DFT results

crystal & symmetry & theory & formation energy from the elements [eV/atom] \\
\hline
intermetallic Ti$_{2}$Zn$_{3}$Al$_{3}$ & Pmmm, orthorhombic & r²SCAN+rVV10 & -0.40 \\
CaCu$_{2}$O$_{4}$ (calcium copper oxide) & I4$_{1}$/a, tetragonal & r²SCAN+U & -1.48 \\
RbIn$_{3}$O$_{5}$ (rubidium indium oxide) & Pnma, orthorhombic & r²SCAN & -1.80 \\
NbAu3 & P4/mmm & r²SCAN+rVV10 & -0.13 \\
wurtzite-stannite Cu2ZnGeS4 & Pmn21 & r²SCAN+rVV10 & -0.56 \\
SrRh$_{2}$B$_{2}$ (strontium rhodium boride) & Fddd, orthorhombic & r²SCAN & -0.65 \\
La$_{4}$SrSi$_{3}$O$_{13}$ & P6$_{3}$, hexagonal & r²SCAN & -3.56 \\
Zn$_{2}$GeSiAs$_{4}$ & I$\bar{4}$, tetragonal & HSE06 & -0.25 \\
Mg$_{5}$Al$_{2}$Te$_{8}$ (magnesium aluminum telluride) & I$\bar{4}$m2, tetragonal & HSE06 & -0.87 \\
Cu$_{3}$In$_{2}$GaTe$_{6}$ (copper indium gallium telluride) & C2, monoclinic & HSE06 & -0.43 \\
SnSiTe$_{3}$ & C2/m, monoclinic & r²SCAN+rVV10 & -0.10 \\
Ag2ZnSiO4 & Pc & r²SCAN+rVV10 & -1.63 \\